Calculated properties

Nickel substituting for gallium (Ni_Ga) in AgGaSiS₄ (I4̄, No. 82) was studied in r²SCAN with HSE06 band edges (remark: further charges may be stable), where its E_ZPL (electron capture, initial charge 0) equals 2.27 eV, its E_rel (e⁻ capture at q = 0) equals 0.29 eV, its average phonon energy ⟨ħω⟩ for electron trapping at a defect of charge 0 equals 42 meV, its lower bound on the HR factor for electron capture at charge 0 equals 6.9, its classical activation energy for non-radiative electron capture by a centre of charge 0 equals 3.37 eV and its luminescence band maximum for radiative capture of an electron by the defect with charge 0 equals 1.98 eV.
Ga vacancy in InGa7As8 (F-43m) (site 24g at 0.0 0.25 0.25) was studied in r²SCAN with HSE06 band edges, where its E_ZPL (hole capture, initial charge 0) equals 0.60 eV, its Franck–Condon relaxation energy on hole trapping by the 0 charge state equals 0.31 eV, its average vibrational quantum for hole capture by a center of charge 0 equals 13 meV, its lower limit of the Huang-Rhys parameter for hole capture at q = 0 equals 24.4 and its ΔEb (classical, nonradiative hole capture, q = 0) equals 0.07 eV.
MoTeS (P6₃mc, No. 186) was studied in r²SCAN+rVV10, where its average volume per atom equals 21.4 Å³/atom.
The (010) surface of WMo2 (Fmmm) (ending in WMo2 over WMo2) was studied in r2SCAN, where its vertical relaxation of surface tungsten (negative towards the centre of the slab) equals -0.08 Å and its vertical relaxation of surface molybdenum (negative towards the centre of the slab) equals -0.09 Å.